DFT results

## tetragonal TaV5Rh2 [P-4m2], -2% isotropic strain within the (001) plane
BEEF-vdW results
strain energy: 17.45 meV per atom
mean biaxial stress (tension positive): -9.760 GPa

## rhombohedral MgTi2TaO6 [R3], +0.8% isotropic strain within the (0001) plane
DFT (r2SCAN) results
strain energy: 1.018 meV per atom
mean biaxial stress (tension positive): 2.335 GPa

## 2H-strontium nickelate, [1-100] axis strained uniaxially by -3%
PET-OMat-S+D3(BJ) (machine-learned potential) results
strain energy: 5.614 meV per atom
axial stress under uniaxial loading (tensile positive): -5.071 GPa

## In3GaTeSe3 [R3m], -0.8% uniaxial strain along [11-20]
rev-vdW-DF2 results
strain energy: 0.336 meV per atom
axial stress under uniaxial loading (tensile positive): -0.427 GPa

## tetragonal SrPtCuGa2 [P4/nmm], +0.5% isotropic strain within the (001) plane
DFT (r2SCAN) results
strain energy: 0.260 meV per atom
mean biaxial stress (tension positive): 0.286 GPa

## monoclinic Ru5Rh [C2/m], +2.4% isotropic strain within the (001) plane
SevenNet-0 (machine-learned potential) results
strain energy: 8.055 meV per atom
mean biaxial stress (tension positive): 3.894 GPa

## rhombohedral ordered Mg0.25Hg0.75S [R3m], +2.4% biaxial strain in (0001), no Poisson relaxation
BLYP+D3(BJ) results
strain energy: 11.14 meV per atom
mean biaxial stress (tension positive): 2.733 GPa

## orthorhombic ordered Ga0.25Al0.75P0.5As0.5 [Amm2], -2.4% isotropic strain within the (010) plane
GFN1-xTB (tight binding) results
strain energy: 10.58 meV per atom
mean biaxial stress (tension positive): -3.280 GPa

## orthorhombic ordered Hf0.5Ti0.5Rh3In2 [Amm2], +2% biaxial strain in (001), no Poisson relaxation
PET-MAD-S 1.6 (machine-learned potential) results
remark: doubtful: it relaxed to a cell whose proportions differ from the given one's by over 8%
strain energy: 13.67 meV per atom
mean biaxial stress (tension positive): 6.395 GPa

## rhombohedral VPt2Al4 [R-3m], [1-100] axis strained by +3%, remaining dimensions unchanged
SevenNet-l3i5 (machine-learned potential) results
remark: not the ground state
strain energy: 8.561 meV per atom
axial stress under uniaxial loading (tensile positive): 5.668 GPa

## Y9Al3SO2 [P-3m1], -0.75% uniaxial strain along [0001]
PET-OMat-S (machine-learned potential) results
strain energy: 0.367 meV per atom
axial stress under uniaxial loading (tensile positive): -0.688 GPa

## tetragonal ordered Cd0.2Hg0.8Se [I-4], -4.5% biaxial strain in (001), no Poisson relaxation
N12 results
strain energy: 42.45 meV per atom
mean biaxial stress (tension positive): -5.546 GPa